Simulation summary

Ruthenium-99 Mössbauer spectra of CeRu3Si2 in P6/mmm was studied in r2SCAN, where its isomer shift against Ru metal (Ru) equals -0.31 mm/s, its quadrupole coupling (Ru) equals 0.68 mm/s, its field gradient Vzz (Ru) equals 8.78 ×10²¹ V/m² and its field gradient's asymmetry (Ru) equals 0.22.
Within r2SCAN, ruthenium-99 Mössbauer spectra of La2FeRu2 in Immm is found to have an isomer shift against Ru metal (Ru) of 0.11 mm/s, a quadrupole coupling (Ru) of -0.93 mm/s, a field gradient Vzz (Ru) of -12.0 ×10²¹ V/m² and a field gradient's asymmetry (Ru) of 0.46.
Within r2SCAN, ruthenium-99 Mössbauer spectra of Zr2Ru6B in Fm-3m is found to have an isomer shift against Ru metal (Ru) of -0.04 mm/s, a quadrupole coupling (Ru) of -0.56 mm/s, a field gradient Vzz (Ru) of -7.24 ×10²¹ V/m² and a field gradient's asymmetry (Ru) of 0.00.
Ruthenium-99 Mössbauer spectra of Ag2Ru2O7 in C2/m was studied in r2SCAN, where its isomer shift against Ru metal (Ru) equals 0.24 mm/s, its quadrupole coupling (Ru) equals -0.81 mm/s, its field gradient Vzz (Ru) equals -10.5 ×10²¹ V/m² and its field gradient's asymmetry (Ru) equals 0.20.
Within r2SCAN, ruthenium-99 Mössbauer spectra of ScRu2Si2 in I4/mmm is found to have an isomer shift against Ru metal (Ru) of -0.27 mm/s, a quadrupole coupling (Ru) of 0.58 mm/s, a field gradient Vzz (Ru) of 7.51 ×10²¹ V/m² and a field gradient's asymmetry (Ru) of 0.00.
Within r2SCAN, ruthenium-99 Mössbauer spectra of RuRhZnGe in F-43m is found to have an isomer shift against Ru metal (Ru) of -0.67 mm/s and a quadrupole coupling (Ru) of 0.00 mm/s.
Within r2SCAN, ruthenium-99 Mössbauer spectra of Sr6Mn3RuO14 in Amm2 is found to have an isomer shift against Ru metal (Ru) of 0.02 mm/s, a quadrupole coupling (Ru) of -0.16 mm/s, a field gradient Vzz (Ru) of -2.09 ×10²¹ V/m² and a field gradient's asymmetry (Ru) of 0.04.
Ruthenium-99 Mössbauer spectra of YRuPd2Ga4 in R-3m was studied in r2SCAN, where its isomer shift against Ru metal (Ru) equals -0.59 mm/s, its quadrupole coupling (Ru) equals -0.05 mm/s, its field gradient Vzz (Ru) equals -0.63 ×10²¹ V/m² and its field gradient's asymmetry (Ru) equals 0.00.
The 99Ru Mössbauer spectrum of Mn2FeRuN4 in P1 was studied in r2SCAN, where its isomer shift against Ru metal (Ru) equals -0.17 mm/s, its quadrupole coupling (Ru) equals -0.31 mm/s, its field gradient Vzz (Ru) equals -4.04 ×10²¹ V/m² and its field gradient's asymmetry (Ru) equals 0.56.
Within r2SCAN, ruthenium-99 Mössbauer spectra of Y4RuRh in I41/amd is found to have an isomer shift against Ru metal (Ru) of 0.35 mm/s, a quadrupole coupling (Ru) of -0.02 mm/s, a field gradient Vzz (Ru) of -0.31 ×10²¹ V/m² and a field gradient's asymmetry (Ru) of 0.00.
Ruthenium-99 Mössbauer spectra of LaRuGa in P4/nmm was studied in r2SCAN, where its isomer shift against Ru metal (Ru) equals -0.35 mm/s, its quadrupole coupling (Ru) equals 0.88 mm/s, its field gradient Vzz (Ru) equals 11.4 ×10²¹ V/m² and its field gradient's asymmetry (Ru) equals 0.00.
The 99Ru Mössbauer spectrum of PaRuIn in C2/m was studied in r2SCAN, where its isomer shift against Ru metal (Ru) equals -0.27 mm/s, its quadrupole coupling (Ru) equals 2.07 mm/s, its field gradient Vzz (Ru) equals 26.8 ×10²¹ V/m² and its field gradient's asymmetry (Ru) equals 0.04.